Formula  Space group  System  Functional  Remark  Result
Si vacancy near the SiO2/4H-SiC interface on the polar faces (model 4)  -  1.3 Å deep in 4H-SiC from interface 2, SiO2 on the (000-1) C face, 4-fold C-coordinated site  DFT-HSE06  one site in one model; the defect moves or rebonds away from this site; this method missed its lab check  effective correlation energy U (negative for negative-U behavior), charge state -2 0.74 eV; effective correlation energy U (negative for negative-U behavior), charge state -3 0.22 eV
O diffusion along the coincidence interface of Cu(111) with C-terminated 3C-SiC(-1-1-1)  -  matched at 13:9 surface cells, rotated by 13.9°, SiC strained by -1.4% and -1.4%  DFT-PBEsol  the same calculation in r2SCAN missed its lab check; an idealized interface  energy of the segregated solute minus that at its most stable site in bulk Cu -1.13 eV
ZnInGaO4 (indium gallium zinc oxide)  No. 160  Al on the Ga site, ordered cell, neutral defect density 1e20 cm⁻³  PBEsol (partly with r²SCAN force constants) + T-matrix and Boltzmann transport  the same calculation in r2SCAN missed its lab check; the real, disordered material conducts heat much less well  κL ∥ c at 300 K 16.5 W m⁻¹ K⁻¹
V2N (divanadium nitride)  No. 162  vacancy-assisted Pd migration, substituting for V, as a complex with a vacant V site  RPBE on r²SCAN geometries  the same calculation in r2SCAN missed its lab check  diffusion activation energy at constant vacancy concentration 2.22 eV